Simulation summary

Hf2N2ClBr in R3m | PBE+D3(BJ) | elastic constant C13 15.66 GPa | elastic constant C33 46.17 GPa | elastic constant C44 9.91 GPa | Poisson's ratio νH in the Hill approximation 0.301
GeSeSn₂Te₂ in P3m1 | DFT (PBE) | elastic constant C13 20.36 GPa | elastic constant C33 36.35 GPa | elastic constant C44 21.84 GPa | Poisson's ratio νH in the Hill approximation 0.243 | longitudinal sound speed in the polycrystalline material 3.126 km s⁻¹ | polycrystalline shear wave velocity 1.821 km s⁻¹
GeO₆SnZn₂ in R3 | DFT (LDA) | elastic constant C13 110.0 GPa | elastic constant C33 245.8 GPa | elastic constant C44 30.83 GPa | Poisson's ratio νH in the Hill approximation 0.366
Ga₃H₂P₃ in R3m | PBE+D3(BJ) | elastic constant C13 11.72 GPa | elastic constant C33 37.88 GPa | elastic constant C44 28.93 GPa | Poisson's ratio νH in the Hill approximation 0.168
O₉RuSr₃Zr₂ in P3̄m1 | DFT (r2SCAN) | elastic constant C13 127.7 GPa | elastic constant C33 259.7 GPa | elastic constant C44 99.48 GPa | maximum zone-centre phonon frequency ω_max of the modelled cell 844.4 cm-1 | largest atomic spin magnetic moment 1.141 Bohr magnetons | Poisson's ratio νH in the Hill approximation 0.305
Cd₄Hg₂SSe₅ in P3m1 | DFT (PBEsol) (remark: doubtful) | elastic constant C13 37.98 GPa | elastic constant C33 83.50 GPa | elastic constant C44 13.14 GPa
BGa₃P₄ in R3m | DFT (PBE) | elastic constant C13 39.99 GPa | elastic constant C33 206.0 GPa | elastic constant C44 53.53 GPa
Ga₄SSeTe₂ in P3m1 | PBE+D3(BJ) | elastic constant C13 12.09 GPa | elastic constant C33 37.84 GPa | elastic constant C44 9.59 GPa | Poisson's ratio νH in the Hill approximation 0.253
GeSiW in I4mm | DFT (PBEsol) | elastic constant C13 101.5 GPa | elastic constant C33 453.8 GPa | elastic constant C44 176.4 GPa
CdZn3S2Se2 in P3m1 | DFT (PBE) | elastic constant C13 35.39 GPa | elastic constant C33 111.8 GPa | elastic constant C44 20.74 GPa
KLiN₂Sn in P4̄m2 | DFT (PBEsol) | elastic constant C13 27.87 GPa | elastic constant C33 86.57 GPa | elastic constant C44 4.54 GPa | Poisson's ratio νH in the Hill approximation 0.342
Ge5Si7 in R3 | DFT (PBEsol) | elastic constant C13 32.52 GPa | elastic constant C33 192.2 GPa | elastic constant C44 43.91 GPa
ordered Hg₀.₅Zn₀.₅S in P3m1 | DFT (PBEsol) | elastic constant C13 48.40 GPa | elastic constant C33 128.1 GPa | elastic constant C44 19.91 GPa | Poisson's ratio νH in the Hill approximation 0.349 | longitudinal sound speed in the polycrystalline material 3.945 km s⁻¹ | polycrystalline shear wave velocity 1.901 km s⁻¹
zinc silicon nitride (ZnSiN₂) in R3m | DFT (PBEsol) | elastic constant C13 96.79 GPa | elastic constant C33 371.1 GPa | elastic constant C44 77.25 GPa | Poisson's ratio νH in the Hill approximation 0.285 | longitudinal sound speed in the polycrystalline material 8.017 km s⁻¹ | polycrystalline shear wave velocity 4.393 km s⁻¹
AgAl₂Ni in R3̄m | WC | elastic constant C13 72.56 GPa | elastic constant C33 268.9 GPa | elastic constant C44 39.84 GPa | Poisson's ratio νH in the Hill approximation 0.333 | longitudinal sound speed in the polycrystalline material 5.495 km s⁻¹ | polycrystalline shear wave velocity 2.751 km s⁻¹
C₂HfSi in P3m1 | DFT (LDA) | elastic constant C13 140.4 GPa | elastic constant C33 246.3 GPa | elastic constant C44 45.94 GPa | Poisson's ratio νH in the Hill approximation 0.341 | longitudinal sound speed in the polycrystalline material 5.938 km s⁻¹ | polycrystalline shear wave velocity 2.916 km s⁻¹
Al2CS in R3m | DFT (PBEsol) | elastic constant C13 36.41 GPa | elastic constant C33 172.4 GPa | elastic constant C44 42.40 GPa | Poisson's ratio νH in the Hill approximation 0.249 | longitudinal sound speed in the polycrystalline material 8.193 km s⁻¹ | polycrystalline shear wave velocity 4.737 km s⁻¹
Al5PAs4 in I-4m2 | DFT (PBEsol) | elastic constant C13 56.76 GPa | elastic constant C33 110.8 GPa | elastic constant C44 52.69 GPa | Poisson's ratio νH in the Hill approximation 0.271 | estimated Vickers hardness (empirical correlation) 6.141 GPa | longitudinal sound speed in the polycrystalline material 6.123 km s⁻¹
CrFeV₂ in P4/mmm | DFT (PBEsol) | elastic constant C13 132.6 GPa | elastic constant C33 463.1 GPa | elastic constant C44 66.50 GPa | Poisson's ratio νH in the Hill approximation 0.325 | longitudinal sound speed in the polycrystalline material 7.075 km s⁻¹ | polycrystalline shear wave velocity 3.600 km s⁻¹
Cu4InGa3O8 in P-3m1 | DFT (PBEsol) | elastic constant C13 110.9 GPa | elastic constant C33 456.8 GPa | elastic constant C44 26.61 GPa
CoCuPt in P3m1 | DFT (PBEsol) | elastic constant C13 131.1 GPa | elastic constant C33 354.5 GPa | elastic constant C44 75.06 GPa | largest atomic spin magnetic moment 1.730 Bohr magnetons | Poisson's ratio νH in the Hill approximation 0.309
ordered In₀.₅Ga₀.₅Se in R3m | PBE+D3(BJ) | elastic constant C13 11.96 GPa | elastic constant C33 35.70 GPa | elastic constant C44 11.02 GPa
Al2PAs in R3m | DFT (PBE) | elastic constant C13 37.33 GPa | elastic constant C33 149.4 GPa | elastic constant C44 38.18 GPa | Poisson's ratio νH in the Hill approximation 0.257 | estimated Vickers hardness (empirical correlation) 6.539 GPa | longitudinal sound speed in the polycrystalline material 6.648 km s⁻¹
ordered In₀.₅Ga₀.₅S in R3m | DFT (LDA) | elastic constant C13 15.31 GPa | elastic constant C33 39.77 GPa | elastic constant C44 11.75 GPa | Poisson's ratio νH in the Hill approximation 0.259